Simulation summary

formula & symmetry & theory & remark & B_0 [GPa] \\
\hline
Co2IrZn & P4/mmm, No. 123 & PBEsol & - & 218 \\
ordered NbOI0.5Br1.5 & P1, No. 1 & rVV10 & - & 34 \\
ZnZr3 & P-6m2, No. 187 & PET-OMat-S (machine-learned potential) & - & 79 \\
Hf4NiSi & I422 & PBEsol & - & 139 \\
Cs2H2SSe & Pm, No. 6 & SevenNet-l3i5 (machine-learned potential) & doubtful: it relaxed to a cell whose proportions differ from the given one's by over 8% & 9 \\
MoWAl & Cmcm, No. 63 & PET-OMat-S (machine-learned potential) & - & 199 \\
W2Nb3C5 & P-6m2, No. 187 & PBEsol & - & 330 \\
ZrRuNiAl & F-43m, No. 216 & vdW-DF3-opt2 & - & 178 \\
YSc2GaN4 & R3m, No. 160 & PBEsol & - & 200 \\
In2Ga5P4As3 & Cm & PET-OMAD-S (machine-learned potential) & - & 67 \\
MgTiPtCu & F-43m & SOGGA11 & - & 130 \\
NbNi2Ag & P4/mmm & MACE-MPA-0 (machine-learned potential) & - & 133 \\
NaLi2MoF6 & R-3, No. 148 & LC-ωPBE & - & 53 \\
Pt2AuCu & P4/mmm, No. 123 & PBEsol & - & 227 \\
CdIn2PbO6 & R-3, No. 148 & PET-MAD-S 1.6 (machine-learned potential) & - & 127 \\
ordered Mg0.5Zn0.5SnAs2 & I-4, No. 82 & PBEsol & - & 56 \\
BaSrSi4 & C2221 & r2SCAN & - & 60 \\
Pb7S5SeTe & R3m, No. 160 & PBEsol & - & 57 \\
BiCuOTe & P4/nmm & r2SCAN & - & 76 \\
PtLi2In & P4/mmm & PBEsol & - & 68 \\
CaB2C2 & Pnnm, No. 58 & MACE-MPA-0 (machine-learned potential) & - & 123 \\
In3P2As & Imm2 & PET-OMAD-S (machine-learned potential) & - & 61 \\
Ba2Ca2Ag4As3P & Cm & PET-MAD-S 1.6 (machine-learned potential) & - & 55 \\
Cu7Ge & Fm-3m, No. 225 & BEEF-vdW & - & 116 \\